DFT results

r²SCAN+rVV10 run on organosilicate glass (SiCOH) with CH3/Si = 2/3 (Si27C18O45H54 model), reaction Si-CH3 + HCl → Si-Cl + CH4 of one molecule with one Si-CH3 bond, at one 1.85 Å bond picked as typical, with the attacked Si bonded to 3 O and 1 C, and the leaving C to 3 H and 1 Si at angles of 108°, 112° and 113° to the bond, at the transition state (remark: the glass is a bond-switching model) finished: Bader charge on Si at the site of attack = 3.19 e, net Bader charge on the departing C = -0.55 e, net Bader charge on the reacting molecule's Cl = -0.81 e, Bader charge on the transferred H atom = 0.12 e